As on a lattice site neighboring Sb on a lattice site (AsSi–SbSi) in c-Si (net magnetization 1 μB (q = +1), 0 μB (q = 0)) was studied in DD-r²SCAN (remark: it has rearranged away from the named sites; the pair isn't bound at some charges), where its total mass-weighted distortion ΔQ (+1/0) equals 8.75 amu^½ Å and its maximum ionic displacement between the +1 and 0 charge states equals 0.88 Å. Interstitial Si (Si_i) in 3C-SiC in #216 (net magnetization 0 μB (q = +4), 1 μB (q = +3)) was studied in r²SCAN (remark: depends on the cell's size), where its total mass-weighted distortion ΔQ (+4/+3) equals 0.32 amu^½ Å and its maximum ionic displacement between the +4 and +3 charge states equals 0.02 Å.